First-principles data

Sc6Co2Si (Immm) was studied in r²SCAN, where its elastic constant C11 equals 149 GPa, its elastic constant C12 equals 47.5 GPa, its elastic constant C13 equals 58.7 GPa, its elastic constant C22 equals 149 GPa, its elastic constant C23 equals 53.7 GPa and its elastic constant C33 equals 155 GPa.

LaMgPdSn₂ (I-4m2) was studied in r²SCAN, where its main component Vzz of the EFG tensor at La equals 3.50 ×10²¹ V/m², its (Vxx − Vyy)/Vzz at the La site equals 0.00, its magnitude of e²qQ/h at the La site equals 17.4 MHz, its highest-frequency La NQR line equals 3.73 MHz, its main component Vzz of the EFG tensor at Mg equals -0.47 ×10²¹ V/m² and its (Vxx − Vyy)/Vzz at the Mg site equals 0.00.

Within r2SCAN+rVV10, RbPdNp₂Se₄ (Cmcm) is found to have a magnitude of ms(Pd) with SOC of 0.16 μB, a magnitude of ms(Np) with SOC of 3.37 μB and a total spin mag. moment incl. SO coupling of 6.87 μB per formula unit.

Within r²SCAN, Sr4Ru6O18F (I23) is found to have an average QTAIM atomic volume of Sr of 17.3 Å3, an average QTAIM atomic volume of Ru of 9.5 Å3, an average QTAIM atomic volume of O of 12.9 Å3 and an average QTAIM atomic volume of F of 17.6 Å3.

Within r²SCAN, MgCoIn (Pmmm) is found to have an average Mg Bader charge of 1.45 e, an average Co Bader charge of -1.26 e and an average In Bader charge of -0.19 e.

Within r²SCAN, Ba₅V₂O₄S₈ (Cmce) is found to have an energy offset between the first and second valence bands of 0.00 eV.

Within r2SCAN+U, MnNb3(PO4)6 (P1) is found to have an elastic constant C24 of 4.3 GPa, an elastic constant C25 of 2.7 GPa, an elastic constant C26 of 11.8 GPa, an elastic constant C34 of 0.3 GPa, an elastic constant C35 of 0.2 GPa and an elastic constant C36 of 0.4 GPa.

Within r²SCAN, Ta₂VSi₆ (C222) is found to have a CIE L* of 77, a CIELAB red-green coordinate a* of -3, a yellowness (b*) of 2 and a C* (CIELAB color) of 3.